Formula & Symmetry & Theory & Result \\
\hline
SrAgNbO4 (strontium silver niobium oxide) & P-6c2, hexagonal & r2SCAN & density 5.17 g/cm³; energy above competing phases 115 meV/atom; cohesive energy 5.64 eV/atom \\
CrRu6Ga5 & Immm & r2SCAN & volume 13 Å³ per atom \\